According to PBEsol ΔSCF on r2SCAN+rVV10 geometries, a surface Pt atom (bonded to 9 Pt, and to Si of the adsorbate; 0.1 Å above the adsorbate-free surface's top heavy atom; one of 2 alike) beside reacted SiH2I2 (split into SiH (on Pt), H (on Pt) and 2 × I (on Pt)) on clean (111) surface of platinum (coverage 0.94 per nm²) (remark: its lab check passed, but had no case like this; other products may be lower) has a BE(Pt 4f7/2) relative to the Fermi edge with single-line experimental calibration of 71.29 eV and a platinum 4f7/2 core-electron binding energy shift (ΔCEBE) from the same level in the substrate of 0.23 eV.